At the r2SCAN+rVV10 level, a-Al13.3Nb3.8Te17.8O65.1 (remark: a learned potential made the glass) shows a mass density of 4.69 g/cm^3.
According to r2SCAN+rVV10, a-Li3PS4 (remark: a learned potential made the glass; its conductivities tend to be high) has a Cahill minimum lattice thermal conductivity at 300 K of 0.68 W/(m·K), a Cahill-Pohl minimum thermal conductivity at high temperature of 0.73 W/(m·K), a longitudinal acoustic (LA) sound velocity v_LA of 4.56 km s⁻¹ and a transverse sound velocity of 2.46 km s⁻¹.